Relaxed structures from a DFT study of randomly placed F atoms on Mo sites in Mo3Si (Pm-3n); 6.2 per 100 lattice sites, or 8% of the Mo sites

They can include metastable forms, forms that only their symmetry keeps from distorting, and reference structures, such as a clean host or a free molecule. Many lattices were held, and may come from another functional. Learned potentials proposed many of the starting structures, and made any amorphous part.

A periodic cell (12 F, 132 Mo and 48 Si atoms), relaxed in PBEsol with the lattice free:
192
Lattice="-0.0305 -9.6121 -9.7888 0.0321 -9.5728 9.7498 -14.5314 0.0015 -0.0467" pbc="T T T"
Si -12.129 -11.974 -7.404
Mo -10.92 -9.598 -7.387
Mo -8.508 -9.626 -7.396
Mo -6.091 -9.626 -7.393
Mo -3.68 -9.617 -7.36
Mo -1.248 -9.578 -7.365
Mo -13.338 -9.548 -7.404
Si -2.444 -12.003 -7.31
Si -12.112 -7.173 -7.233
Mo -9.699 -12.007 -6.156
Mo -4.874 -11.973 -6.16
Mo -9.674 -7.244 -6.162
Mo -0.03 -11.996 -6.134
Mo -14.52 -7.188 -6.133
Mo -4.853 -7.22 -6.092
F -1.998 -5.763 -5.438
Mo -12.128 -10.799 -5.059
Mo -12.131 -13.275 -4.955
Mo -7.285 -13.191 -4.955
Si -0.094 -9.542 -4.963
Mo -7.374 -8.319 -4.952
Mo -2.46 -8.234 -4.97
F -6.473 -6.395 -4.957
Mo -2.429 -13.376 -4.908
Mo -7.303 -10.759 -4.942
Mo -2.473 -10.794 -4.943
Si -9.726 -9.603 -4.891
Si -4.873 -9.555 -4.904
Mo -12.127 -8.436 -4.943
Mo -12.053 -5.945 -4.918
Si -14.369 -4.729 -4.809
Si -4.58 -4.81 -4.733
Mo -0.05 -12.056 -3.734
Mo -9.709 -12.009 -3.733
Mo -4.864 -11.965 -3.715
Mo -14.429 -7.157 -3.717
Mo -9.686 -7.201 -3.685
Mo -4.807 -7.218 -3.483
Si -2.292 -7.095 -2.676
Mo -8.458 -14.426 -2.55
F -13.76 -10.441 -2.622
F -10.477 -4.06 -2.573
Mo -10.9 -14.503 -2.52
Mo -13.355 -14.443 -2.522
Mo -6.053 -14.394 -2.549
Si -12.018 -12.217 -2.49
Si -7.293 -11.972 -2.526
Si -2.432 -11.903 -2.491
Mo -8.655 -9.605 -2.49
Mo -6.177 -9.6 -2.502
Mo -3.602 -9.56 -2.53
Mo -1.167 -9.496 -2.516
Si -7.287 -7.205 -2.457
Si -12.028 -7.014 -2.515
Mo -8.52 -4.884 -2.455
Mo -13.073 -4.691 -2.456
Si -7.254 -2.482 -2.497
Si -2.392 -2.422 -2.455
Si -2.434 -16.78 -2.412
Mo -3.638 -14.301 -2.412
Mo -1.25 -14.319 -2.401
Mo -6.042 -4.825 -2.377
Mo -3.552 -4.814 -2.363
Mo -1.055 -4.748 -2.411
F -11.876 -9.588 -1.711
Mo -9.546 -16.822 -1.349
Mo -4.838 -16.768 -1.329
Mo -9.684 -12.063 -1.293
Mo -4.877 -11.993 -1.289
Mo -9.668 -7.222 -1.261
Mo -14.428 -7.138 -1.281
Mo -0.12 -16.737 -1.227
Mo -0.025 -11.955 -1.235
Mo -9.672 -2.435 -1.246
Mo -4.811 -2.424 -1.223
Mo -14.533 -2.338 -1.244
Mo -4.882 -7.244 -1.025
F -3.005 -7.959 -0.366
F -11.157 -17.161 -0.157
Si -14.505 -19.114 -0.076
Mo -7.235 -18.02 -0.123
Mo -7.266 -15.61 -0.133
Si -9.741 -14.447 -0.077
Mo -7.294 -13.221 -0.104
Mo -12.111 -10.954 -0.079
Mo -7.312 -10.831 -0.067
Si -4.972 -9.709 -0.112
Si -9.684 -9.636 -0.062
Mo -7.276 -8.412 -0.057
Mo -12.056 -5.958 -0.055
Si -14.455 -4.761 -0.07
Mo -7.238 -1.23 -0.053
Si -9.649 -0.086 -0.066
Mo -2.46 -17.956 -0.031
F -13.082 -16.413 0.007
Mo -2.498 -15.516 -0.018
Si -4.904 -14.38 -0.012
Si -0.092 -14.269 0.028
Mo -12.138 -13.441 -0.036
Mo -2.48 -13.025 -0.021
Mo -2.473 -10.573 -0.002
Si -0.09 -9.48 -0.003
Mo -12.102 -8.401 -0.034
Mo -2.249 -6.065 0.027
Mo -7.261 -6.022 -0.028
Si -4.779 -4.874 0.038
Si -9.682 -4.828 -0.018
Mo -7.235 -3.621 -0.014
Mo -2.358 -3.63 0.012
Mo -12.106 -3.426 -0.01
Mo -2.419 -1.195 0.001
Mo -12.104 -0.955 -0.023
Mo -9.607 -16.783 1.145
Mo -9.693 -12.045 1.138
Mo -4.882 -16.788 1.175
Mo -0.163 -16.728 1.249
Mo -4.87 -11.986 1.202
Mo -0.027 -11.943 1.206
Mo -14.444 -7.154 1.19
Mo -9.66 -7.219 1.171
Mo -9.671 -2.402 1.19
Mo -4.825 -2.408 1.202
Mo -14.525 -2.337 1.181
F -4.241 -7.745 1.51
Si -7.277 -16.85 2.266
Si -2.547 -16.775 2.347
Mo -10.912 -14.402 2.347
Mo -8.363 -14.429 2.262
Si -7.265 -12.012 2.332
Mo -13.3 -9.641 2.28
Mo -10.907 -9.639 2.316
Si -12.028 -7.158 2.304
Si -7.224 -7.222 2.34
Mo -13.4 -14.353 2.416
Mo -3.924 -14.32 2.372
Mo -1.393 -14.332 2.43
Si -12.101 -12.021 2.353
Si -2.42 -11.958 2.434
Mo -6.1 -9.654 2.421
Mo -8.484 -9.634 2.382
Mo -3.643 -9.605 2.43
Mo -1.221 -9.555 2.448
Mo -13.28 -4.756 2.393
Mo -10.872 -4.773 2.39
Mo -8.463 -4.802 2.401
Mo -6.039 -4.786 2.41
Mo -3.602 -4.765 2.429
Mo -1.148 -4.75 2.417
Si -7.254 -2.403 2.41
Si -2.218 -7.052 2.576
F -6.447 -14.391 3.124
Mo -4.941 -7.209 3.439
Mo -9.669 -12.012 3.58
Mo -4.768 -11.972 3.639
Mo -14.513 -11.948 3.597
Mo -9.622 -7.196 3.598
Mo -14.422 -7.188 3.658
F -12.511 -8.284 4.509
Si -9.572 -14.467 4.689
Mo -12.073 -13.029 4.779
Mo -7.21 -10.962 4.816
Mo -12.104 -10.533 4.8
Si -9.679 -9.607 4.8
Si -4.805 -9.575 4.824
Mo -7.238 -8.451 4.802
Mo -2.421 -8.239 4.818
Mo -12.046 -6.137 4.799
Mo -7.236 -6.016 4.784
Si -9.691 -4.818 4.838
Si -4.873 -4.748 4.807
Mo -7.176 -13.425 4.873
Mo -2.332 -13.272 4.915
Mo -2.405 -10.768 4.886
Si -0.092 -9.57 4.893
Si -0.008 -4.836 4.886
F -2.885 -6.157 5.197
Mo -9.636 -11.99 5.998
Mo -9.618 -7.223 6.025
Mo -4.809 -7.202 5.959
Mo -4.773 -11.995 6.1
Mo -14.49 -11.905 6.052
Mo -0.04 -7.157 6.141
Si -12.091 -7.226 7.081
Mo -8.417 -9.643 7.23
Mo -6.009 -9.618 7.242
Si -7.166 -7.212 7.192
Si -12.141 -11.827 7.262
Mo -10.849 -9.576 7.258
Mo -3.599 -9.583 7.3
Mo -13.283 -9.523 7.304
Mo -1.198 -9.55 7.333
Si -4.804 -9.564 9.719

A periodic cell (12 F, 132 Mo and 48 Si atoms), relaxed in PBEsol with the lattice free:
192
Lattice="4.8879 -9.6313 4.8142 14.5983 4.771 -0.0225 -0.0435 4.8348 14.5246" pbc="T T T"
Mo 9.693 2.357 1.158
Mo 14.6 2.386 1.239
Si 7.352 -2.398 2.34
Mo 6.041 0.013 2.328
Mo 8.469 -0.027 2.346
Si 2.403 -2.361 2.375
Mo 3.577 0.028 2.395
Mo 10.914 -0.048 2.385
Mo 13.414 -0.034 2.372
Mo 15.835 -0.034 2.364
Mo 1.126 0.101 2.428
Si 7.288 2.36 2.392
F 13.779 4.024 2.4
Si 12.091 2.314 2.453
Mo 14.659 -2.461 3.575
Mo 4.826 -2.4 3.568
Mo 9.703 2.293 3.606
Mo 4.851 2.4 3.585
Mo 9.804 -2.435 3.684
Mo 14.685 2.318 3.81
Mo 7.271 -8.373 4.824
Mo 7.326 -5.918 4.834
Mo 12.195 -5.949 4.797
Si 14.68 -4.891 4.797
Si 4.9 -4.782 4.841
Si 9.792 -4.769 4.825
Mo 17.098 -3.81 4.776
Mo 2.449 -3.634 4.805
Mo 12.264 -3.507 4.849
F 6.58 -1.513 4.772
Mo 17.075 -1.281 4.8
Mo 2.416 -1.215 4.812
Si 9.556 -0.139 4.777
Si 14.626 -0.035 4.774
Si 4.734 0.096 4.818
Mo 7.231 0.976 4.804
Mo 12.113 1.067 4.756
Mo 2.391 1.224 4.819
Mo 7.288 3.446 4.802
Si 9.782 4.699 4.804
Mo 7.407 -3.488 4.858
Mo 12.14 3.504 4.85
Si 14.604 4.717 4.851
F 12.097 -0.905 5.532
Mo 9.74 -7.223 5.989
Mo 14.761 -2.556 5.993
Mo 4.947 -2.402 6.028
Mo 9.683 2.338 6.011
Mo 4.827 2.432 6.021
Mo 4.918 -7.191 6.054
Mo 9.73 -2.466 6.247
Si 2.642 -2.444 7.147
F 14.611 3.048 7.098
Si 7.3 -7.196 7.232
Mo 11.009 -4.891 7.214
Mo 13.55 -4.944 7.223
Mo 3.652 -4.829 7.23
Mo 6.103 -4.776 7.247
Mo 8.572 -4.828 7.215
Si 17.199 -2.579 7.227
Mo 13.375 -0.198 7.203
Mo 15.778 -0.203 7.179
Mo 1.188 0.008 7.247
Mo 3.618 0.013 7.224
Mo 8.449 0.012 7.225
Mo 10.867 0.005 7.16
Si 12.089 2.303 7.202
Si 2.328 2.423 7.199
Si 7.255 2.397 7.208
Mo 8.491 4.797 7.225
Mo 10.909 4.772 7.242
Mo 16.035 -4.92 7.256
Si 12.371 -2.648 7.257
Si 7.377 -2.391 7.318
Mo 6.031 0.043 7.303
Mo 13.333 4.714 7.328
Mo 14.535 7.19 8.215
Mo 14.708 -2.561 8.425
Mo 4.802 2.433 8.416
Mo 9.663 2.424 8.432
Mo 4.881 -2.393 8.474
F 10.252 -1.949 8.472
Mo 4.939 -7.185 8.576
F 15.623 1.969 8.993
Mo 16.887 -1.059 9.476
Mo 2.356 3.72 9.541
Mo 7.337 -6.001 9.607
Si 4.908 -4.797 9.631
Si 9.771 -4.775 9.574
Mo 12.153 -1.338 9.629
Si 14.455 -0.124 9.553
Mo 12.1 1.125 9.562
Mo 2.402 1.195 9.599
Mo 12.104 3.558 9.644
Mo 7.243 3.655 9.624
Si 14.576 4.867 9.63
Mo 12.113 6 9.641
Mo 12.272 -3.743 9.656
Mo 7.296 -3.578 9.654
Mo 17.079 -3.598 9.657
Mo 2.409 -1.319 9.679
Mo 7.249 -1.187 9.714
Si 4.776 0.039 9.662
Si 9.627 0.094 9.664
Mo 7.222 1.24 9.66
Si 9.681 4.838 9.657
F 17.036 0.812 10.448
F 18.841 -2.579 10.539
Mo 9.707 -2.426 10.648
Mo 14.469 2.496 10.663
Mo 14.569 7.219 10.743
Mo 14.587 -2.475 10.824
Mo 9.673 2.422 10.845
Mo 4.821 2.476 10.841
Mo 4.88 -2.334 10.864
Mo 6.063 -4.782 12.025
Mo 8.506 -4.813 11.994
Mo 10.965 -4.814 11.993
Mo 15.76 -0.05 12.037
Mo 10.903 -0.009 11.988
Mo 13.346 -0.035 11.951
Si 12.136 2.36 12.041
Si 2.416 2.522 11.998
Mo 5.94 4.817 12.014
Mo 8.401 4.828 12.035
Mo 13.33 4.774 12.026
Mo 15.786 4.861 12.03
Si 7.305 -2.442 12.131
Si 12.118 -2.396 12.057
Si 16.941 -2.434 12.085
Mo 6.036 0.006 12.077
Mo 8.469 0.01 12.064
Mo 18.241 -0.047 12.082
Mo 3.623 0.079 12.066
Si 7.225 2.432 12.065
Si 17.016 2.528 12.119
Mo 10.883 4.778 12.054
Si 12.156 7.168 12.089
Mo 14.612 2.425 13.137
Mo 9.723 -2.382 13.167
Mo 14.569 -2.4 13.242
Mo 4.824 -2.365 13.281
Mo 4.824 2.435 13.26
Mo 9.63 2.434 13.267
Mo 9.666 7.192 13.276
Mo 14.608 7.216 13.264
Si 9.775 -4.782 14.332
Si 4.828 -4.801 14.415
Mo 12.16 -3.487 14.428
Mo 12.146 -0.938 14.417
Si 14.563 0.034 14.435
Mo 12.173 3.339 14.414
Si 9.586 4.808 14.428
Si 14.603 4.827 14.419
Mo 7.261 -1.361 14.51
Mo 17.011 -1.21 14.466
Si 4.847 0.028 14.499
Si 9.654 -0.01 14.463
Mo 7.244 1.117 14.487
Mo 16.995 1.203 14.469
Mo 2.411 1.261 14.48
Mo 7.206 3.622 14.452
Mo 16.999 3.618 14.483
Mo 2.377 3.682 14.478
Si 4.774 4.815 14.495
Mo 7.201 6.038 14.461
Mo 12.114 8.16 14.461
F 12.037 1.285 14.592
F 12.089 5.286 15.121
F 7.35 -4.038 15.21
Mo 9.795 -2.316 15.638
Mo 14.583 -2.388 15.669
Mo 4.784 -2.342 15.701
Mo 4.815 2.44 15.697
Mo 14.613 2.432 15.653
Mo 9.652 2.451 15.678
F 8.892 -3.896 16.843
Si 12.151 -2.372 16.839
Mo 18.338 -0.038 16.841
Mo 6.22 -4.746 16.89
Mo 10.947 0.019 16.936
Mo 13.389 0.009 16.934
Mo 15.824 -0.037 16.868
Mo 3.603 0.051 16.923
Mo 6.029 0.095 16.932
Mo 8.512 0.062 16.916
Si 17.005 2.354 16.918
Si 7.131 -2.188 16.998
Si 12.154 2.463 17.049
Mo 4.812 -2.34 18.139
Mo 9.732 -2.316 18.119
Si 4.84 -4.772 19.252

A periodic cell (12 F, 132 Mo and 48 Si atoms), relaxed in PBEsol with the lattice free:
192
Lattice="0.0748 -9.763 -9.6283 0.0473 -9.7697 9.6348 -14.4254 -4.7917 0.0223" pbc="T T T"
Mo -9.554 -12.105 -8.656
Mo -4.703 -12.099 -8.26
Mo -3.549 -9.708 -7.282
Mo -1.092 -9.747 -7.26
Mo -13.13 -14.534 -7.218
Mo -10.691 -14.548 -7.206
Mo -8.263 -14.538 -7.187
Si -11.928 -12.097 -7.224
Si -2.409 -12.084 -7.236
Si -7.295 -12.042 -7.227
Mo -5.888 -9.625 -7.225
F -0.048 -13.014 -6.427
F -5.203 -12.609 -6.176
Mo -9.589 -12.088 -6.083
Mo -14.341 -12.124 -6.006
F -3.909 -7.232 -5.601
Si -4.519 -14.76 -4.963
Mo -7.031 -15.794 -4.883
Mo -2.245 -13.417 -4.894
Mo -2.302 -11.003 -4.872
Mo -11.903 -15.776 -4.79
Si -14.346 -14.624 -4.837
Si -9.493 -14.523 -4.785
Mo -11.945 -13.336 -4.804
Mo -7.178 -13.283 -4.772
Mo -11.986 -10.889 -4.806
Mo -7.169 -10.878 -4.778
Si -4.73 -9.766 -4.788
Si -9.576 -9.683 -4.784
Mo -2.303 -8.55 -4.805
Mo -7.152 -8.439 -4.772
Mo -2.321 -6.059 -4.752
Mo -11.826 -18.246 -4.744
Si -14.126 -19.563 -4.57
Mo -4.669 -12.181 -3.857
Mo -14.28 -17.049 -3.831
Mo -4.663 -17.105 -3.727
Mo -4.827 -7.241 -3.673
Mo -9.465 -16.858 -3.567
Mo -9.559 -12.082 -3.608
Mo -9.595 -7.266 -3.584
Mo 0.035 -7.327 -3.623
F -6.349 -14.598 -3.201
Si -2.252 -12.335 -2.583
Mo -3.662 -14.662 -2.542
Mo -1.243 -9.727 -2.539
Si -7.08 -17.125 -2.374
Si -2.344 -17.07 -2.433
Si -11.929 -17.003 -2.413
Mo -1.099 -14.702 -2.425
Mo -13.193 -14.575 -2.431
Mo -10.712 -14.505 -2.39
Si -11.97 -12.125 -2.389
Si -7.068 -12.033 -2.372
Mo -13.195 -9.692 -2.355
Mo -10.773 -9.685 -2.377
Mo -8.265 -9.676 -2.378
Mo -5.784 -9.648 -2.398
Si -12.026 -7.27 -2.361
Si -7.144 -7.259 -2.376
Si -2.465 -7.322 -2.408
Mo -1.185 -4.919 -2.371
Mo -6.004 -4.794 -2.356
Mo -3.592 -4.815 -2.353
Mo -12.952 -19.467 -2.312
Mo -8.251 -14.425 -2.302
F -3.183 -9.921 -1.725
Mo -4.701 -12.189 -1.393
Mo 0.078 -12.232 -1.352
F -10.47 -19.358 -1.177
Mo 0.078 -17.112 -1.207
Mo -9.467 -16.806 -1.23
Mo -9.549 -12.088 -1.171
Mo 0.024 -7.357 -1.221
Mo -9.613 -7.262 -1.184
Mo -4.718 -17.022 -1.142
Mo -4.859 -7.226 -1.107
Mo -0.003 -2.468 -1.134
Si -4.744 -14.532 -0.184
Mo -2.293 -18.297 -0.056
Mo -2.294 -15.818 -0.084
Mo -2.324 -13.327 -0.091
Si -0.002 -9.865 -0.078
Mo -2.327 -8.807 -0.086
Mo -11.928 -23.11 0.029
Si -4.707 -19.436 -0.008
Mo -11.985 -18.171 0.04
Mo -7.093 -18.199 0.043
Mo -11.963 -15.785 -0.01
Mo -7.101 -15.754 0.043
Si 0.05 -14.609 -0.032
Si -9.533 -14.509 0.034
Mo -11.976 -13.346 0.007
Mo -7.135 -13.314 0.004
F -3.188 -11.373 -0.027
Mo -12.011 -10.916 0.042
Mo -7.153 -10.891 0.033
Si -9.607 -9.682 0.036
Mo -7.234 -8.448 0.017
Mo -2.395 -6.254 -0.011
Mo -12.007 -6.027 0.045
Mo -7.213 -6.011 0.012
Si -9.599 -4.759 0.001
Si -4.825 -4.723 0.04
Mo -2.408 -3.681 0.024
Mo -2.412 -1.204 0.006
Si -0.004 -0.032 -0.007
Mo -12.021 -20.69 0.062
Mo -7.045 -20.658 0.075
Mo -12.022 -8.466 0.059
Si -0.05 -4.918 0.093
Mo -7.184 -3.565 0.062
Si -9.338 -19.364 0.182
Si -4.912 -9.468 0.178
F -4.206 -7.019 0.921
Mo -14.307 -21.871 1.195
Mo -9.519 -16.974 1.22
Mo -14.351 -12.212 1.224
Mo -4.8 -12.168 1.191
Mo 0.038 -12.233 1.165
Mo -9.602 -7.227 1.241
Mo -4.66 -16.949 1.341
Mo -9.574 -12.107 1.274
Mo -14.373 -7.177 1.341
Si -2.158 -17.166 2.271
Mo -5.819 -14.46 2.347
Mo -3.373 -4.81 2.287
Mo -13.252 -19.451 2.418
Mo -10.736 -19.427 2.399
Si -11.97 -17.03 2.421
Mo -1.3 -14.671 2.378
Mo -13.154 -14.607 2.405
Mo -10.75 -14.566 2.432
Mo -8.289 -14.54 2.449
Si -2.377 -12.315 2.427
Si -7.171 -12.131 2.439
Mo -1.156 -9.855 2.383
Mo -10.871 -9.674 2.445
Mo -8.393 -9.671 2.434
Si -2.245 -7.462 2.37
Si -7.067 -7.219 2.371
Mo -5.851 -4.813 2.381
Mo -8.284 -19.388 2.512
Si -7.047 -16.954 2.467
F -3.944 -15.319 2.495
Si -11.948 -12.108 2.456
Mo -3.546 -9.765 2.467
Mo -13.331 -9.698 2.457
Mo -5.995 -9.703 2.462
Si -11.976 -7.217 2.483
F -1.494 -5.026 3.162
Mo -4.662 -7.354 3.4
Mo -9.532 -17.006 3.626
Mo -14.303 -12.217 3.648
Mo 0.043 -12.243 3.61
Mo -4.772 -12.129 3.619
Mo -9.527 -7.229 3.631
Mo -9.562 -12.097 3.761
Mo -11.949 -18.239 4.834
Mo -11.954 -15.81 4.838
Si 0.063 -14.657 4.799
Si -14.367 -14.631 4.824
Si -9.544 -14.572 4.825
Mo -2.35 -13.441 4.847
Mo -2.355 -11.006 4.837
Mo -7.13 -10.919 4.835
Mo -2.33 -8.59 4.83
Mo -7.147 -8.463 4.793
Mo -2.283 -6.183 4.834
Mo -7.124 -15.781 4.855
Si -4.787 -14.502 4.897
Mo -11.953 -13.391 4.857
Mo -7.147 -13.341 4.866
Mo -11.931 -10.947 4.882
Si -4.766 -9.728 4.856
Si -9.566 -9.645 4.889
Mo -14.354 -12.2 6.054
Mo -4.759 -12.152 6.072
Mo 0.051 -12.241 6.05
Mo -9.556 -12.333 6.31
F -9.327 -10.14 6.559
Mo -10.768 -14.629 7.245
Mo -8.364 -14.623 7.231
Mo -1.171 -9.788 7.231
Mo -3.655 -9.745 7.237
Mo -13.191 -14.607 7.261
Si -11.986 -12.173 7.265
Si -7.12 -12.168 7.284
Si -2.355 -12.196 7.265
Mo -6.138 -9.727 7.255
F -9.497 -11.692 8.37
Mo -4.746 -12.147 8.527
